gaseous SrI2⁺, doublet, rearranged, cation of: strontium diiodide / ωB97X-D3(BJ) / ZPVE 0.030 eV
hexagonal ZnS in P6₃mc, hexagonal, four-layer cubic inclusion on (0001), both boundaries taken together / HSE06 on r2SCAN geometries (remark: not checked against measurements) / fault energy per unit area -12.7 mJ/m²
gas-phase reaction AsO(OH)₂⁻ → As(OH)₂ + O⁻ / ωB97M-V//ωB97X-D3(BJ) (remark: not checked against measurements) / ΔE_diss(0 K) 5.41 eV
Al3Zr in I4/mmm, Al vacancy, site of multiplicity 4 and symmetry 4mm, D023 structure / r2SCAN + dilute-defect thermodynamics (remark: this method missed its lab check on diffusion in compounds) / effective formation energy at 300 °C in the stoichiometric crystal 1.56 eV / E_f^eff (300 °C, 0.2 at.% excess Al) 2.09 eV / E_f^eff (300 °C, 0.2 at.% excess Zr) 1.15 eV
single gas-phase pair of neutral Br and Ir atoms, lowest-lying state found, measured from the free-atom dissociation limit / scalar-relativistic LDA (remark: not checked against measurements) / pair potential V(r) at r = 0.8 Å 557.2 eV / pair potential V(r) at r = 0.9 Å 342.1 eV / pair potential V(r) at r = 1 Å 211.7 eV
CH2NH adsorbed on Al/Rh-terminated RhAl(110) / RPBE//rev-vdW-DF2 (remark: the same calculation in rev-vdW-DF2 missed its lab check) / adsorption energy ΔE_ads (exothermic negative) -0.54 eV / formation energy E_f with respect to gaseous CH₄, NH₃ and H₂ 1.92 eV
H₂O(a) → OH(a) + H(a) on the Mo(110) surface with a preadsorbed bromine density of 6.2 atoms/nm², lateral cell area: 1.12 nm² / harmonic transition-state theory on r2SCAN+rVV10//rev-vdW-DF2 (remark: the same calculation in rev-vdW-DF2 missed its lab check on clean surfaces' barriers) / log10 k_fwd (s⁻¹) at 200 °C 7.9 / log10 k_fwd (s⁻¹) at 300 °C 8.7 / log10 k_fwd (s⁻¹) at 400 °C 9.3 / log10 of the reverse rate constant in s⁻¹ at 300 °C, per site at unit coverages -2.5
gas-phase dissociative electron attachment e⁻ + NiCl2(cod) → NiCl(cod)⁻ (rearranged) + Cl, cod: 1,5-cyclooctadiene / PBE0-D3(BJ)//ωB97X-D3(BJ) (remark: not checked against measurements; the double hybrid and the other functionals disagree) / Eth (thermochemical, 0 K) 2.11 eV
gas-phase ion-pair formation e⁻ + CrO2Me2 → CrO2Me⁻ + CH3⁺ + e⁻ / CCSD(T)//ωB97X-D3(BJ) (remark: not checked against measurements; some of this molecule's thresholds have a large triples correction) / Eth (thermochemical, 0 K) 9.75 eV
GaN, vacancy–arsenic complex (V_N–As_N), charge 0, spin 1/2, about Cs symmetry, nucleus: Ga with 3 N at 1.94 to 1.99 Å, with the most spin, mean of 2 alike / HSE / ⁶⁹Ga quadrupole coupling constant 27.5 MHz / EFG asymmetry parameter η 0.32 / Voronoi spin population of the atom 0.172 electrons / integrated s spin density inside the atomic PAW sphere 0.039 electrons / Np↑ − Np↓ in the atom's PAW sphere 0.055 electrons / d-orbital spin population in the atom's PAW sphere 0.007 electrons
gas-phase reaction In(Me-amd) + H2O → In(OH) + HMe-amd, Me-amd: N,N'-dimethylacetamidinato / ωB97M-V//PBE0-D3(BJ) (remark: not checked against measurements; the saddle lies below the separated products; the reactants first form a complex; the barrier from the reactants' complex may be much higher) / ΔH‡ (298 K), one step, relative to separated reactants -24.0 kJ mol⁻¹ / activation Gibbs energy ΔG‡ at 298 K and 1 bar for a single step, with separated reactants as the zero of energy 25 kJ mol⁻¹ / activation Gibbs energy ΔG‡ at 500 K and 1 bar for a single step, with separated reactants as the zero of energy 57 kJ mol⁻¹ / activation Gibbs energy ΔG‡ at 700 K and 1 bar for a single step, with separated reactants as the zero of energy 90 kJ mol⁻¹
P21/c monoclinic phase of Hf₀.₅Zr₀.₅O₂ with Co dopants at 3.12% of cation sites and charge-neutralizing O vacancies at 1.56% of sites, σ = 0, single SQS configuration, Zr₁₆Hf₁₅CoO₆₃ / DFT-LDA (remark: the gap is narrow, which makes responses unsure) / mean static dielectric constant at fixed strain 18.3 / lowest principal static κ at fixed strain 15.1 / median principal value of the static relative permittivity tensor, constant strain 19.2 / highest principal static relative permittivity at constant strain 20.6
excess hydrogen atom in a-Ta₃₆Si₁₄N₅₀, multi-cell average, minimum-energy site / r²SCAN (remark: a learned potential made the glass) / distance from H to the nearest host atom 1.77 Å / coordination number of H 2
hexagonal TiP in P6₃/mmc, hexagonal, r2SCAN lattice parameters and atomic positions / PBEsol + Boltzmann transport with a constant mean free path (remark: the same calculation in r2SCAN missed its lab check; the mean Hall coefficient's sign depends on the scattering that is assumed) / 295 K ordinary Hall coeff. (low field, B along a, − for electrons, + for holes) 0.301 ×10⁻¹⁰ m³/C / ordinary Hall coefficient R0 in the low-field limit (T = 295 K, H ∥ c, negative for electrons) -4.31 ×10⁻¹⁰ m³/C / ordinary Hall effect (OHE) coefficient averaged over orientations at 295 K (weak field, negative for electrons) -1.24 ×10⁻¹⁰ m³/C
CHOH(a) → CH(a) + OH(a) on the copper (111) surface / optB88-vdW//rev-vdW-DF2 (remark: not checked against measurements) / reaction energy relative to isolated adsorbed species, without coadsorbate interactions -0.15 eV
V_O near the SiO₂/Si₀.₇₅Ge₀.₂₅(110) interface, Si₀.₇₅Ge₀.₂₅ strained to Si, 4.7 Å deep in amorphous SiO₂ from interface 2, site coordinated to 2 Si, EF = 0 measured from the Si₀.₇₅Ge₀.₂₅ VBM, molecular O₂ reference / HSE (remark: one site in one model; not checked against measurements) / formation energy, charge state +2 7.56 eV / formation energy, charge state +1 7.90 eV / formation energy, charge state 0 5.07 eV